Simulation summary

An arsenic vacancy defect in MgAs2 (I4_122, #98) was studied in r2SCAN with HSE06 band edges, where its (+1/-1) charge transition level above the VBM equals 1.04 eV and its (+1/-1) charge transition level below the CBM equals 0.45 eV. Within DFT-r2SCAN, the CuHo2Ge6 (011) surface (Amm2, #38) (Ge termination above Ge and Cu) is found to have a work function of 4.48 eV. A strontium vacancy defect in Ga3Sr3SbSi2O14 (P321, #150) was studied in r2SCAN with HSE06 band edges, where its number of unpaired electrons (q = +1) equals 1, its number of unpaired electrons (q = 0) equals 0.00, its number of unpaired electrons (q = -1) equals 1 and its number of unpaired electrons (q = -2) equals 0.00. the Nb2BaO6 (010) surface (Pmma, #51) (half a layer of BaO2 termination above Nb2O4) was studied in DFT-r2SCAN, where its mean of the two principal surface stresses (tension positive) equals 1.5 N/m. A substitutional fluorine impurity at the oxygen site in wollastonite (CaSiO3) (P-1, #2) (Wyckoff 2i, at 0.24 0.63 0.52 in direct coordinates) was studied in DFT-HSE06, where its (+1/-1) charge transition level above the VBM equals 4.97 eV and its (+1/-1) charge transition level below the CBM equals 1.69 eV. Within DD-RSH-CAM, antisite sulfur on the germanium sublattice in GeSb4S7 (P2_1/m, #11) (remark: further charges may be stable) is found to have a (+2/0) charge transition level above the VBM of 0.37 eV and a (+2/0) charge transition level below the CBM of 1.24 eV. A gallium vacancy defect in GaNi2Ti2Sb (I-42d, #122) was studied in r2SCAN with HSE06 band edges (remark: further charges may be stable), where its (+3/+2) charge transition level above the VBM equals 0.20 eV, its (+3/+2) charge transition level below the CBM equals 0.51 eV, its (+2/+1) charge transition level above the VBM equals 0.30 eV, its (+2/+1) charge transition level below the CBM equals 0.41 eV, its (+1/0) charge transition level above the VBM equals 0.41 eV and its (+1/0) charge transition level below the CBM equals 0.30 eV. Zn vacancy in MgCd2ZnSe4 (I-4) was studied in DFT-HSE06 (remark: further charges may be stable), where its (+2/0) charge transition level above the VBM equals 0.49 eV, its (+2/0) charge transition level below the CBM equals 1.74 eV, its (0/-2) charge transition level above the VBM equals 1.01 eV and its (0/-2) charge transition level below the CBM equals 1.22 eV.